DFT results

With r²SCAN+rVV10, we obtain for hexafluorobutadiene adsorbed on Si(100)-(2×1), with one OH and one H on each dimer, and every OH on the same side of the row (coverage 0.85 per nm², intact) (remark: at best metastable, as a reacted form is lower in r2SCAN+rVV10) a net Bader charge on the adsorbate of -0.03 e and a vacuum level shift on adsorption of -0.01 eV.

Calculations on MoO2Cl2 adsorbed on a free monolayer of MoS2 (coverage 0.72 per nm², intact) with r²SCAN+rVV10 yield a net Bader charge on the adsorbate of -0.02 e and a vacuum level shift on adsorption of 0.15 eV.

With r²SCAN+rVV10, we obtain for bis(N,N'-diisopropylacetamidinato)manganese adsorbed on α-cristobalite SiO2(101) with 4.9 single silanols per nm² (coverage 0.61 per nm², intact) (remark: at best metastable, as a reacted form is lower in r2SCAN+rVV10) a net Bader charge on the adsorbate of 0.11 e, a vacuum level shift on adsorption of -0.59 eV and a magnitude of the adsorbate's Hirshfeld spin moment of 4.93 μB.

With rev-vdW-DF2, we obtain for the SiF$_{3}$ adsorbate on Ir(111) a net Bader charge on the adsorbate of 0.31 e, a work function change on adsorption (one adsorbate per 1.03 nm²) of 0.62 eV and a highest harmonic wavenumber of the adsorbate of 869 cm-1.

Calculations on acetylacetone (enol) adsorbed on bare bixbyite Y2O3(111) (coverage 0.52 per nm², intact) with r²SCAN+rVV10 (remark: at best metastable, as a reacted form is lower in r2SCAN+rVV10) yield a net Bader charge on the adsorbate of -0.28 e and a vacuum level shift on adsorption of -0.08 eV.

With r²SCAN+rVV10, we obtain for WCl$_{6}$ adsorbed on the clean Rh(111) surface (coverage 1.01 per nm², intact) (remark: at best metastable, as a reacted form is lower in r2SCAN+rVV10) a net Bader charge on the adsorbate of -0.77 e and a work function change on adsorption of 0.57 eV.

With rev-vdW-DF2, we obtain for Al(CH$_{3}$)$_{2}$ClF adsorbed on the Al-terminated RuAl(100) surface a net Bader charge on the adsorbate of -1.01 e, a work function change on adsorption (one adsorbate per 1.07 nm²) of 0.46 eV and a highest harmonic wavenumber of the adsorbate of 3002 cm-1.

Calculations on CH2CHCHCH2O adsorbed on Ru(10-15) with rev-vdW-DF2 yield a net Bader charge on the adsorbate of -0.67 e, a work function change on adsorption (one adsorbate per 1.35 nm²) of -0.29 eV and a highest harmonic wavenumber of the adsorbate of 3058 cm-1.